DFT results

Task: estimate the DFT (PBEsol) result for WTiO4 (tungsten titanium oxide) (No. 119) (remark: doubtful: it includes the strain energy of another functional's geometry).
Answer: formation enthalpy -2.49 eV/atom

Task: estimate the SevenNet-0+D3(BJ) (machine-learned potential) result for Sc2GeSiO7 (No. 8).
Answer: V/N 12.1 Å³ per atom

Task: estimate the DFT (PBE) result for rhombohedral elemental bismuth(11-20) (13.7 Å thick film).
Answer: work function φ 4.05 eV
Measurements on Bi (R-3m) find a work function of 4.22 eV (relatively uncertain, photoemission).

Task: estimate the DFT (LDA) result for substitutional As on the Ge site (As_Ge) (site 1 of 5) in Ge5Si9 (No. 160) (1 out of 15) (remark: doubtful: it includes the strain energy of another functional's geometry).
Answer: energy of substitution 0.57 eV

Q: What does vdW-DF-C09 give for brannerite cadmium metavanadate(010) (3.5 Å thick film) (remark: doubtful: it includes the strain energy of another functional's geometry)?
A: The surface energy is 0.80 J m-2.

Q: What does HSE06@PBE give for a two-dimensional (2D) nanosheet of bismuth sulphide (Bi2S3) (No. 166) (2-layer slab)?
A: The ionisation energy is 6.40 eV.

Task: estimate the DFT (PBE) result for Ge2STe(010) (No. 8) (8.1 Å thick film).
Answer: average nearest-neighbor distance 2.527 angstrom, film thickness measured between the outermost atomic centers 6.377 angstrom and shortest interatomic distance 2.386 angstrom

Q: What does PET-MAD-S 1.6 (machine-learned potential) give for Rb4HCl3 (No. 123)?
A: The G_Hill is 9.22 GPa, the isotropic Young's modulus in the Voigt–Reuss–Hill (VRH) scheme is 23.03 GPa, the single-crystal elastic constant C11 is 27.01 GPa, the single-crystal elastic constant C12 is 15.04 GPa, the single-crystal elastic constant C13 is 4.07 GPa and the single-crystal elastic constant C33 is 36.98 GPa.